- InScN₂ in R-3m, rhombohedral: WC electron effective mass m* 0.70 mₑ
- Mn₂SeSO₈ in Amm2, orthorhombic, (001) biaxial strain, ε = -1%: DFT-r2SCAN electron effective mass m* 0.54 mₑ
- ZnCd₄S₂Te₃ in R3m, rhombohedral: SCAN (remark: doubtful) electron effective mass m* 0.09 mₑ
- Sn2GeSiO8 in C2/m: mBJ electron effective mass m* 0.31 mₑ
- ZnMgSi₂O₆ in R3, rhombohedral: DFT-PBE electron effective mass m* 0.37 mₑ
- PbPS₃, sheet, same cell size and shape as SnPS₃: DFT-PBE electron effective mass m* 0.85 mₑ
- WTiLi₂O₆ in P4/m, tetragonal, same cell size and shape as Li₂SnWO₆: DFT-PBEsol (remark: doubtful) electron effective mass m* 0.48 mₑ
- rutile SnO2 in P42/mnm: revPBE electron effective mass m* 0.16 mₑ; vs measured: electron mass = 0.3 m_e (density-of-states)
- Na2GeO3 in Cmc21, at 20 GPa: AM05 electron effective mass m* 0.41 mₑ
- ZnCd3Se4 in P-43m: DFT-r2SCAN electron effective mass m* 0.10 mₑ
- BiNaS₂ in I4₁/amd, tetragonal, (001) biaxial strain, ε = -2%: DFT-PBEsol electron effective mass m* 0.14 mₑ
- SnGeSi₂O₈ in Immm, orthorhombic: DFT-PBE electron effective mass m* 0.31 mₑ
- fluorite-type SrF₂, +1.6% biaxial strain in (110), no Poisson relaxation: DFT-PBE electron effective mass m* 0.52 mₑ
- Ta₂ScLuO₈ in P2, monoclinic: DFT-PBE electron effective mass m* 1.83 mₑ
- Al₄PAs₂Sb in Pm, monoclinic, +2.4% [001] uniaxial strain: PBE+D3(BJ) electron effective mass m* 0.24 mₑ
- Sc₄O₃Se₃ in P2/m, monoclinic: DFT-PBE electron effective mass m* 0.51 mₑ